Relaxed structures from a DFT study of F on O's site next to F on O's site in GeO2 (P3121)

They can include metastable forms, forms that only their symmetry keeps from distorting, and reference structures, such as a clean host or a free molecule. Many lattices were held, and may come from another functional. Learned potentials proposed many of the starting structures, and made any amorphous part.

A supercell with the defect (2 F, 42 Ge and 82 O atoms, charge +1, net moment 1 μB), relaxed in HSE06:
126
Lattice="-2.4936 4.3191 -11.3491 12.4682 -4.3191 0 -9.9746 -8.6383 0" pbc="T T T"
Ge -3.648 -6.275 -11.343
Ge -6.028 -1.973 -11.326
Ge 3.863 -1.953 -11.339
Ge -1.166 -1.904 -11.322
Ge 1.358 2.349 -11.338
Ge -3.618 2.378 -11.332
O -6.763 -0.462 -10.897
O -9.226 -4.745 -10.816
O -4.27 -4.738 -10.832
O 0.833 -4.542 -10.827
O -1.782 -0.375 -10.798
O 3.232 -0.423 -10.827
O 8.223 -0.397 -10.845
O -3.768 -7.331 -9.964
O 3.742 -3.052 -9.998
O -1.307 -3.009 -9.984
O 1.216 1.292 -9.962
F 1.259 -7.399 -9.933
O -6.229 -3.01 -9.948
O -3.783 1.329 -9.948
Ge -0.252 -4.303 -9.484
Ge 4.777 -4.347 -9.479
Ge 2.239 -0.014 -9.45
Ge 7.241 0.005 -9.463
Ge -10.194 -4.367 -9.429
Ge -5.227 -4.338 -9.433
Ge -2.77 0.021 -9.417
O -1.226 -5.656 -9.007
O 3.757 -5.654 -8.97
O 1.219 -1.328 -8.952
O 6.222 -1.309 -8.957
O -6.263 -5.63 -8.914
O -3.788 -1.293 -8.914
O -1.262 2.985 -8.925
O -1.738 -8.225 -8.092
O -9.241 -3.907 -8.053
O -4.217 -3.925 -8.076
O 0.702 -3.918 -8.079
O 5.787 -3.931 -8.126
O 3.225 0.4 -8.076
O -1.765 0.409 -8.046
Ge -6.123 -6.706 -7.551
Ge -1.121 -6.679 -7.596
Ge 3.869 -6.682 -7.574
Ge -3.622 -2.377 -7.557
Ge 1.35 -2.388 -7.574
Ge 6.375 -2.382 -7.595
Ge -1.139 1.943 -7.531
O 0.514 -6.911 -7.051
O 2.998 -2.654 -7.089
O -1.975 -2.597 -7.054
O 8.009 -2.607 -7.051
O -4.486 -6.961 -7.03
O -6.971 -2.631 -7.031
O 0.502 1.729 -7
O 0.51 -10.327 -6.171
O -6.962 -6.038 -6.171
O -1.987 -6.023 -6.23
O 3.013 -5.997 -6.217
O -4.47 -1.752 -6.167
O 0.52 -1.715 -6.196
O 5.501 -1.749 -6.225
Ge -3.613 -6.285 -5.685
Ge 6.353 -6.293 -5.665
Ge 1.368 -6.209 -5.708
Ge 3.854 -1.974 -5.737
Ge -1.125 -1.941 -5.683
Ge 8.838 -1.941 -5.672
Ge -8.597 -6.27 -5.641
O -1.769 -9.042 -5.167
O -4.247 -4.75 -5.168
O 0.74 -4.686 -5.171
O 5.742 -4.744 -5.168
O -1.74 -0.396 -5.172
O 3.2 -0.441 -5.246
O 3.291 -9.045 -5.063
O -8.692 -7.324 -4.255
O -3.752 -7.318 -4.276
O 1.258 -7.25 -4.3
O -6.261 -3.035 -4.281
O -1.273 -2.989 -4.296
O 3.717 -3.002 -4.331
O 8.708 -3.004 -4.296
Ge -2.72 -8.633 -3.769
Ge 2.181 -8.613 -3.806
Ge -5.198 -4.313 -3.785
Ge -0.248 -4.295 -3.787
Ge 4.748 -4.294 -3.818
Ge 9.734 -4.315 -3.801
Ge 2.27 -0.051 -3.832
O 1.121 -9.864 -3.274
O -1.263 -5.61 -3.274
O 3.713 -5.613 -3.307
O 8.72 -5.617 -3.266
O -6.21 -5.618 -3.181
O 1.224 -1.294 -3.243
O 6.22 -1.287 -3.244
O -6.579 -8.344 -2.527
O -1.689 -8.222 -2.425
O -4.206 -3.907 -2.417
O 0.748 -3.903 -2.411
O 5.707 -3.906 -2.417
O 10.75 -3.892 -2.439
O 3.152 -8.166 -2.319
Ge -5.854 -6.871 -2.042
Ge 1.299 -10.969 -1.922
Ge -1.093 -6.676 -1.907
Ge 3.822 -6.541 -1.862
Ge -3.598 -2.363 -1.897
Ge 1.361 -2.37 -1.875
Ge 6.342 -2.373 -1.885
O 2.987 -10.988 -1.466
O -4.278 -7.029 -1.395
O 0.554 -6.885 -1.39
O -1.968 -2.6 -1.36
O 3.004 -2.613 -1.368
O 7.98 -2.625 -1.367
O 5.424 -6.946 -1.327
Ge 3.873 -9.568 -0.957
F -6.774 -6.388 -0.585
O -4.484 -10.366 -0.509
O 0.477 -10.333 -0.533
O -1.903 -6.032 -0.498
O 7.977 -6.036 -0.547
O 2.964 -5.915 -0.503
O 0.518 -1.715 -0.499
